Calculated properties

## a single Fe adatom on bare monoclinic HfO2(-111)
r2SCAN+rVV10 results
remark: this method missed its lab check on barriers; the adatom is metastable, as it's lower once it enters or rearranges the surface; it may sink or react before it hops; functionals disagree on its spin
lowest-barrier direction's hop activation energy: 0.946 eV
second-lowest directional hopping barrier for surface diffusion: 0.963 eV

## W diffusion along the Σ17 (530)[001] symmetric tilt grain boundary in bcc Mo
r²SCAN results
remark: this method missed its lab check
solute segregation energy from the preferred site in bulk molybdenum (negative for binding): 0.01 eV

## Ir(111)-(2×2)-O (θ = 1/4, fcc sites), C atom (bonded to 3 H and C) of intact adsorbed HNEtMe, adsorbed at a surface density of 0.98 × 10¹⁴ per cm²
r2SCAN+rVV10 results
d_C-H: 1.09 Å
bonded C–C distance: 1.52 Å
height above the topmost non-hydrogen atom of the adsorbate-free surface: 3.0 Å

## (100) surface of HfF4, reaction Hf(NH2)* + 3 F* → Hf vacancy + HfF3(NH2)(g) at a top Hf atom (originally bonded to 6 F), surface unit cell of 1.52 nm²
RPBE//r2SCAN+rVV10 results
remark: not checked against measurements
ΔE_des of the etch product: 1.15 eV

## amorphous In-Ga-Zn oxide (In:Ga:Zn = 3:2:1), O atom (bonded to 1 In, 1 Ga and 1 Zn; 3.20 Å from the defect) at interstitial H (charge +1; as a hydroxyl; nearest metals Ga at 2.3 Å, Zn at 2.5 Å, Ga at 2.7 Å, In at 2.7 Å and Ga at 3.0 Å)
r²SCAN results
remark: not checked against measurements; a learned potential made the glass; without the cell's charged background, about 0.2 eV higher per unit of positive charge; with the core hole its sign may differ
O 1s XPS binding energy shift (initial-state approximation) referenced to the mean of all O sites in the defect-free film: 0.34 eV
O 1s binding energy shift in the initial-state approximation, relative to the same atom without the defect: -0.05 eV

## α-cristobalite SiO2(101) with a single-silanol density of 4.9 nm⁻², plus 0.6 HF/nm², recoil ejection of SiF from the surface, entire SiF fragment knocked perpendicularly away from the surface, initially held by 3 Si–O bonds with its Si atom 3.13 Å lower than the highest atom, lateral cell area 1.63 nm², 0 K
r2SCAN molecular dynamics results
remark: not checked against measurements; a weaker kick already tears the group apart; the threshold for a recoil of one of its atoms alone could be quite different
threshold recoil energy: 27.5 eV
threshold recoil energy as a multiple of the removal energy without relaxation: 1.69

## isolated Cu adatom on Al(111) under 1.5% biaxial tensile strain
r2SCAN+rVV10 results
energy change for site exchange with a surface atom: -0.391 eV

## Ru2Al3 (I4/mmm), Pd on Ru's site
RPBE on r2SCAN geometries results
remark: not checked against measurements
solution energy of Pd relative to bulk Pd and bulk Ru: -0.34 eV

## monoclinic (P21/c) ZrO2 with Sc on 12.5% of the cation sites and W on 6.25% of the cation sites, stress-free, one quasi-random Zr26Sc4W2O64 cell
PBEsol results
remark: not checked against measurements
pseudocubic short-axis length: 5.104 Å
median of the three pseudocubic lattice parameters: 5.190 Å
longest cell edge in the pseudocubic setting: 5.269 Å

## niobium, diffusion of niobium-site chromium via niobium vacancies, path: the lowest for long-range travel
RPBE results
remark: an unconfirmed saddle; the same calculation in PBEsol missed its lab check
lowest eigenvalue of the saddle-point elastic dipole tensor relative to the orientation-averaged ground state (positive for lattice expansion): -0.1 eV
middle eigenvalue of ΔP = P_saddle − ⟨P_ground state⟩, with ⟨ ⟩ the average over orientations (positive for lattice expansion): 6.5 eV
highest principal value of the activation elastic dipole tensor (saddle point minus orientation-averaged ground state, positive for expansion): 6.5 eV

## α-Al2O3 (R-3c), C on Al's site next to Cl on O's site, charge 0, C1 symmetry, local vibrational mode: the highest of 2
r²SCAN results
remark: its lab check passed, but had no case like this
¹²C→¹³C isotope shift of the harmonic frequency for the defect's C atom: -26.7 cm-1
¹⁶O → ¹⁸O isotope shift of the harmonic frequency for an O atom 1.38 Å from the defect C atom: -14.2 cm-1

## free-standing porous graphene (one hexagon of six atoms removed, all 6 edge atoms singly H-terminated) with one O2 molecule on it
transition-state theory on rev-vdW-DF2 on r2SCAN+rVV10 geometries results
remark: not checked against measurements; the gas may also react with the sheet; rough, by a factor of ten or more; no tunnelling
base-10 logarithm of the membrane-crossing rate per opening in s⁻¹ from the gas phase at 1 bar and 25 °C: -11.2
base-10 logarithm of the membrane-crossing rate per opening in s⁻¹ from the gas phase at 1 bar and 400 °C: -2.3

## layered hexagonal AlN co-doped with 16.7 cat% Zn and 16.7 cat% Ti, held flat, epitaxially strained to the (0001) plane of the wurtzite phase at +2% biaxial strain, single Al32Zn8Ti8N48 SQS
r2SCAN+rVV10 results
V/N_cation: 19.86 Å³
axial ratio c/a: 1.365
average in-plane normal stress, (σ_1 + σ_2)/2, tension positive: -16.5 GPa

## amorphous oxide of In and Zn in the atomic ratio 1:1, O atom (neighbours Zn at 1.95 Å (which has 4 O), In at 2.09 Å (5 O), In at 2.16 Å (6 O), In at 2.23 Å (5 O); 2.56 Å from the defect) at an O vacancy holding one H (charge +1; as H on metal; the missing O was bonded to 3 In and 1 Zn; nearest metals Zn at 1.8 Å, In at 2.2 Å, In at 2.3 Å, In at 2.8 Å and In at 2.9 Å)
r²SCAN results
remark: not checked against measurements; a learned potential made the glass; without the cell's charged background, about 0.2 eV higher per unit of positive charge; with the core hole its sign may differ
O 1s XPS binding energy shift (initial-state approximation) referenced to the mean of all O sites in the defect-free film: 0.10 eV
O 1s binding energy shift in the initial-state approximation, relative to the same atom without the defect: 0.31 eV

## a shorted capacitor of polar (Pca21) HfO2 (111) between Ni(111) electrodes, 6 cation planes thick, fcc Ni strained to fit the film, abrupt single-domain model, polarization counted from cubic fluorite
LDA on r2SCAN+rVV10 geometries results
remark: the same calculation in r2SCAN+rVV10 missed its lab check; includes any change in the interface's bonding
switching-induced shift of the electron injection barrier (P away from minus toward the electrode): -0.01 eV

## polar orthorhombic (Pca21) Hf0.5Zr0.5O2 with Ce on 12.5% of the cation sites, uniform switching with polar-spacer interchange, (111) film, ε_biax = 0%, one quasirandom Hf14Zr14Ce4O64 cell
r2SCAN+rVV10 results
average volume per cation in the transition-state structure: 34.50 Å³
calculated band-gap energy (at the transition state): 2.49 eV

## vanadium aluminum carbide (P63/mmc), diffusion of interstitial nitrogen
r²SCAN results
remark: not checked against measurements
migration barrier for 3D diffusion without ZPE correction: 3.90 eV
3D migration energy barrier E_m with zero-point correction: 3.90 eV

## gas-phase formation of GeCl2(CH2CH3)2 and Zn(C2H5)Cl from GeCl3CH2CH3 and Zn(C2H5)2 via ligand exchange
ωB97X-D3(BJ) results
ΔS‡(298 K, 1 bar) relative to separated reactants on the singlet surface: -204.7 J/(mol K)
ZPE(TS) − ΣZPE(isolated reactants) for the singlet path: 4.5 kJ/mol

## β-Si3N4(0001) termination carrying 6.0 NH2 + 6.0 NH per nm², C atom (in C4H12N2Sb; bonded to 3 H and N; one of 4 alike) of the adsorbed product of the step N-H* + Sb(NMe2)3 → N-Sb(NMe2)2* + HNMe2, adsorbed at a surface density of 0.67 × 10¹⁴ per cm²
r2SCAN on r2SCAN+rVV10 geometries results
remark: the product may have lower forms; less sure, as electrons probably drifted into a level that the hole pulls down
final-state partial charge on C from Bader analysis, including the charge of the core hole: -0.75 e
number of electrons gained by the adsorbate on core-hole formation from Bader analysis, which overestimates the charge transfer: 0.11

## freestanding (100)-oriented tetragonal Hf0.5Zr0.5O2 (P42/nmc) thin film with a thickness of 8 cation layers, 3 HCl adsorbed on each side of the slab per 37 Å² cell, Hf and Zr on alternating planes, indexed to a 3.6 × 3.6 × 5.2 Å bulk cell
one-shot HSE06 on r2SCAN+rVV10 orbitals and geometries results
remark: not checked against measurements; the bare film is only metastable; some molecules are loosely bound and turn easily; sensitive to the arrangement of H
ionization potential change ΔI compared with the bare slab (bulk valence band top to vacuum level, both faces averaged): 1.27 eV

## O vacancy adjacent to the Si(001)/SiO2 interface in model 3, 5.7 Å into the amorphous SiO2 from interface 1, total charge 0, reaction: Si-Si + a free H atom → Si• + H-Si, or a bridge of H
r2SCAN+rVV10 results
remark: one path at one site in one model; not checked against measurements
reverse reaction barrier: 1.70 eV

## single Co adatom at a square-microfacet (A-type) step on the Rh(111) surface
r2SCAN+rVV10 results
remark: the slab's magnetism may be an artefact
adsorption energy difference between the foot of the step and the terrace (step minus terrace, negative if the step is favored): -1.013 eV

## amorphous In-Ga-Zn oxide (In:Ga:Zn = 4:1:1), O atom (neighbours Ga at 1.88 Å (which has 4 O), Ga at 1.96 Å (4 O), Zn at 2.15 Å (3 O), In at 2.16 Å (5 O); 2.33 Å from the defect) at an O vacancy (charge 0; the missing O was bonded to 2 In, 1 Ga and 1 Zn; nearest metals Zn at 1.7 Å, Ga at 2.0 Å, In at 2.4 Å, In at 2.6 Å and Ga at 3.2 Å)
r2SCAN with half a core hole results
remark: such values missed their lab check; a learned potential made the glass
O K-edge onset energy relative to that of the same atom in the defect-free cell: -0.56 eV
O K-edge absorption centroid shift relative to the same atom without the defect: -0.30 eV

## Ni2Al3 (P-3m1), point defect Sn_Ni
RPBE on r2SCAN geometries results
remark: not checked against measurements
solution energy of Sn relative to bulk Sn and bulk Ni: 2.97 eV

## a-In2O3, O atom (bonded to 4 In at 2.14 to 2.29 Å), defect-free, melt-quenched sample 7
LAK on r2SCAN geometries results
remark: such values missed their lab check; a learned potential made the glass
¹⁷O quadrupole coupling constant (C_Q): 2.61 MHz

## β-gallium oxide, point defect Bi_Ga, Ga site type: 6 × O at mean 2.00 Å, spin polarization 0 μB at q = +2 and 1 μB at q = +1
HSE06 results
remark: from an extrapolated curve; such barriers missed their lab check, and real ones can be far lower
electron capture barrier E_b (classical, CCD, initial charge state q = +2): 0.20 eV

## non-crystalline In–Ga–Zn oxide with [In]:[Ga]:[Zn] = 5:1:3, H atom (neighbours In at 1.80 Å (which has 4 O), In at 1.99 Å (5 O); nearest O at 2.65 and 2.69 Å) at an O vacancy holding two H (charge 0; as two H on metals; the missing O was bonded to 2 In, 1 Ga and 1 Zn; nearest metals Zn at 2.1 Å, Ga at 2.1 Å, In at 2.2 Å, In at 2.3 Å and In at 3.4 Å)
HSE06 on r2SCAN geometries results
remark: such values missed their lab check, which had only other elements; a learned potential made the glass
C_Q (e²qQ/h) of ²H: 0.077 MHz
electric field gradient asymmetry parameter: 0.07

## 4H-silicon carbide, (Cl_C + Si_C) complex, polytype 4H, total charge Q = +2, local symmetry Cs
r²SCAN results
average distance between the defect Si atom and 4 neighboring Si atoms: 2.140 Å
total spin magnetic moment: 1 μB

## gaseous Mn(O2CH)2, name: bis(formato)manganese
G0W0@ωB97X-D3(BJ)//ωB97X-D3(BJ) results
remark: not checked against measurements
ionization energy of occupied level 13, counted from the highest, degenerate levels grouped: 16.8 eV
ionization energy of occupied level 14, counted from the highest, degenerate levels grouped: 17.4 eV
ionization energy of occupied level 15, counted from the highest, degenerate levels grouped: 20.6 eV
ionization energy of occupied level 16, counted from the highest, degenerate levels grouped: 30.8 eV
ionization energy of occupied level 17, counted from the highest, degenerate levels grouped: 33.8 eV

## the aqueous oxidation of the Ga-P bond of Ga(OH)2(H2O)-PH2 (a cluster model of GaP) by H2O2, 3 further explicit waters, etchant at 1 mol/L, multistep oxidation
LC-ωPBE-D3(BJ)/SMD//B3LYP-D4 results
remark: this method missed its lab check; the change with temperature is unreliable; the metal has fewer neighbors than in many solids, so may react far more easily than its film; the metal may hold too few waters; ωB97M-V's barriers on metals are below measured ones
log10(k_Eyring/s⁻¹) per bond at 80 °C with 1 mol/L etchant: -5.6

## t-Hf0.5Zr0.5O2:Be (P42/nmc) with 3.12% Be on the cation sublattice and 1.56% charge-compensating V_O on the O sublattice, on a (111) polar-phase template at +2% epitaxial strain, in its own energetically favored orientation, one Zr16Hf15BeO63 quasirandom configuration
HSE06 on r2SCAN+rVV10 geometries results
remark: not checked against measurements; the tetragonal cell is distorted, and is tetragonal only on average
E_HOMO − E_HOMO(polar Pca2_1 film), anion-aligned: -0.11 eV
conduction band edge relative to that of the polar Pca21 film, with levels aligned at the anions: 0.08 eV

## anatase titanium dioxide, point defect N_O, net magnetization 1 μB (q = +2), 0 μB (q = +1), metastable geometry for q = +2
DD-r2SCAN results
remark: one charge is never the lowest (negative U); the host also self-traps holes; such values missed their lab check
full width at half maximum of the emission band at 0 K for hole capture at charge +1: 0.58 eV